Ga2NP (space group R3m), (11-20)-oriented surface, d_slab = 3.5 Å
functional: PET-OMAD-S (machine-learned potential)
surface formation energy: 0.5 J/m^2

AuNiSn (space group I4/mmm), (001)-oriented surface, d_slab = 6.3 Å
functional: LDA
remark: doubtful: it includes the strain energy of another functional's geometry
surface formation energy: 1.0 J/m^2

BaAg2SnS4 (space group I222), (010)-oriented surface, d_slab = 3.6 Å
functional: SevenNet-0 (machine-learned potential)
surface formation energy: 0.2 J/m^2

NbGaC2 (space group P-3m1), (11-20)-oriented surface, d_slab = 5.3 Å
functional: PET-MAD-S 1.6 (machine-learned potential)
surface formation energy: 1.9 J/m^2

ilmenite-type MgSnO3, (11-20)-oriented surface, d_slab = 10.7 Å
functional: r²SCAN+D3(BJ)-ATM
surface formation energy: 1.9 J/m^2

HgMg2SeTe2 (space group Imm2), (100)-oriented surface, d_slab = 9.0 Å
functional: PBEsol
surface formation energy: 0.3 J/m^2

chalcopyrite CuInS2 (space group I-42d), (110) surface, 9.9 Å film
functional: r2SCAN
remark: doubtful: it includes the strain energy of another functional's geometry
surface formation energy: 0.5 J/m^2

Cd2Zn2S3Te (space group P3m1), (11-20)-oriented surface, d_slab = 10.1 Å
functional: r2SCAN
remark: doubtful: it includes the strain energy of another functional's geometry
surface formation energy: 0.2 J/m^2

tetragonal BaPbO3 (space group I4/mcm), (100) surface, 9.0 Å film
functional: PBE+D3
remark: doubtful: it includes the strain energy of another functional's geometry
surface formation energy: 1.0 J/m^2

BiPd (space group P63/mmc), (10-10) surface, 7.4 Å film
functional: PBE
remark: doubtful: it includes the strain energy of another functional's geometry
surface formation energy: 0.7 J/m^2

HfPtSi2 (space group Pmn21), (010)-oriented surface, d_slab = 11.4 Å
functional: PBEsol
surface formation energy: 2.0 J/m^2

Ti4CN (space group I-4m2), (100)-oriented surface, d_slab = 4.2 Å
functional: PBEsol
surface formation energy: 2.1 J/m^2